With PBEsol, we obtain for VSnPtS6 (space group Cm) a magnetic moment of 0.12 μB per atom.
With HSE06, we obtain for LiPrGe (space group P-62m) a magnetic moment of 0.67 μB per atom.
With PBEsol, we obtain for the RhNi<sub>4</sub>(1 1 0) surface (space group I4/mmm) (7.2 Å film) a magnetic moment of 0.72 μB per atom.
Calculations on FeCo4Ni2Pd (space group Pm) with PBEsol yield a magnetic moment of 1.35 μB per atom.